crystal & symmetry & functional & cell volume per atom [A^3/atom] \\
\hline
rhombohedral B₂CuGeO₆ & #148 & r2SCAN & 9 \\